First-principles data

* PtCo2Ni3 in Pm, #6: PET-OMat-S (machine-learned potential) bulk modulus K 189 GPa
* AuAgRb2Cs2P2 in C2, #5: PET-OMat-S+D3(BJ) (machine-learned potential) bulk modulus K 20 GPa
* Cu3Co3Ti2 in Fmmm, #69: MACE-MPA-0 (machine-learned potential) bulk modulus K 174 GPa
* Tl2RbClBr2 in Cm, #8: PET-OMat-S (machine-learned potential) bulk modulus K 15 GPa
* WCr3V8 in C2/m, #12: PBEsol bulk modulus K 224 GPa
* Ni4TiZr3Ge4 in P-43m, #215: MACE-MPA-0+D3(BJ) (machine-learned potential) bulk modulus K 156 GPa
* Cu4ScY5 in P4/mmm, #123: PET-OMat-S (machine-learned potential) bulk modulus K 59 GPa
* Cs4BeP2 in R-3m: PBE0+SOC bulk modulus K 15 GPa
* SrBaGe2N4 in I-4, #82: r2SCAN bulk modulus K 118 GPa
* LaRuFeSi2 in I-4m2: MACE-MPA-0 (machine-learned potential) bulk modulus K 120 GPa
* Mo3V2Nb4 in P-3m1, #164: PBEsol bulk modulus K 216 GPa
* Hf3ZrN4 in C2/c: PET-OMat-S (machine-learned potential) bulk modulus K 249 GPa
* La2Y3SbO8I2 in I4mm: SevenNet-l3i5 (machine-learned potential) bulk modulus K 62 GPa
* Pt2Ti4SiGe3 in Amm2, #38: PET-MAD-S 1.6 (machine-learned potential) bulk modulus K 142 GPa
* Au3K3As2 in R-3m, #166: r2SCAN bulk modulus K 26 GPa
* ZnCoZr in P-62m, #189: r2SCAN (remark: doubtful: the cells may be in different spin or electronic states, so their differences needn't come from the stated change) bulk modulus K 148 GPa
* Pt2V5Ti in P-4m2, #115: HSE06 bulk modulus K 236 GPa
* ScRbPo2 in R-3m, #166: PBEsol (remark: doubtful: it relaxed to a cell whose proportions differ from the given one's by over 8%) bulk modulus K 28 GPa
* RhCaN in P4/mmm, #123: PBEsol bulk modulus K 116 GPa
* GeSc2Te4 in I-4: PBEsol bulk modulus K 20 GPa
* LaAu2ZnAl in F222: r2SCAN bulk modulus K 98 GPa
* Al5Ni2Co2Ru in P4mm, #99: MACE-MPA-0 (machine-learned potential) bulk modulus K 178 GPa
* Ga2AlLi3S6 in Cm, #8: SevenNet-l3i5 (machine-learned potential) bulk modulus K 57 GPa
* IrZrSb in P-42m, #111: r2SCAN bulk modulus K 149 GPa